thermal atomic layer deposition of CoSi₂ from Co₂(CO)₈ followed by SiH₂Cl₂ on the Si-terminated CoSi₂(111) surface, doses: 10 Pa for 2 s then 100 Pa for 10 s, with 5 s purges; a mean-field microkinetic model on optB88-vdW//rev-vdW-DF2 (worse than guessing on published processes) (remark: this model missed its lab check; growth from the precursor alone may be false; the model has no sink for the precursor's carbon, so any that stays limits growth; some by-products' volatility is assumed; no growth of CoSi2, with solid SiO2 favoured; that may be false, as this functional puts deposition too far uphill); net areal density of Co atoms added per cycle at 200 °C 0.00 atoms/nm²; net areal density of Si atoms added per cycle at 200 °C 0.00 atoms/nm²
thermal ALD of CoSi on Co/Si-terminated CoSi(100) from Co(acac)3, then SiH4, then H2, doses: 10 Pa for 2 s then 100 Pa for 10 s then 100 Pa for 10 s, with 5 s purges, acac: acetylacetonate; a mean-field microkinetic model on rev-vdW-DF2 (worse than guessing on published processes) (remark: this model missed its lab check; the model has no sink for the precursor's carbon, so any that stays limits growth; no growth of CoSi, with solid SiC favoured; that may be false, as this functional puts deposition too far uphill; not yet steady); net areal density of Co atoms added per cycle at 100 °C 0.00 atoms/nm²; net areal density of Si atoms added per cycle at 100 °C 0.0092 atoms/nm²